DFT results

## Cd<sub>8</sub>Te<sub>7</sub>Se (space group F-43m)
HSE06 results
calculated band gap with SOC: 1.10 eV

## Ca2Ge3O8 (space group C2/m), temperature: 300
Boltzmann equation in r2SCAN results
average κ<sub>L</sub> (r2SCAN, 300 K): 7.51 W/(m·K)
minimum principal component of κ<sub>ph</sub>(300 K) from the BTE at the r²SCAN level: 6.06 W/(m·K)
κ<sub>L</sub> anisotropy (max/min) at room temperature from the r²SCAN phonon BTE: 1.65
mean relative phonon linewidth at room temperature (BTE, r2SCAN): 2.52 %
proportion of κ<sub>L</sub> due to wave-like phonon tunnelling at room temperature (Boltzmann equation, r2SCAN): 6.46 %

## Zn3BeO4 (space group I-42m)
full matrix elements in PBEsol, on HSE06's bands results
electron mobility calculated with full electron–phonon matrix elements: 240 cm2/V·s

## In3GaBi4 (space group P-43m), (221) surface
r2SCAN+rVV10 results
specific surface energy: 0.45 J/m^2

## Y<sub>2</sub>CTe (10-17) (space group R-3m)
r2SCAN results
specific surface energy: 0.80 J/m^2

## Mg<sub>2</sub>InSbN<sub>4</sub> (space group Pmn2<sub>1</sub>)
r2SCAN results
compression modulus: 131 GPa

## FeCo<sub>5</sub>Ga<sub>2</sub> (space group P4/mmm)
r2SCAN results
calculated density: 8.84 g/cm3
energy relative to competing phases: -3 meV atom⁻¹
cohesive energy of the solid: 4.42 eV per atom
Fermi-level density of states: 0.28 per eV per atom

## TiSi<sub>2</sub>O<sub>6</sub> (space group C2/c)
Slack's formula on r2SCAN's elastic constants results
phonon thermal conductivity at room temperature (Slack model): 12.3 W/(m·K)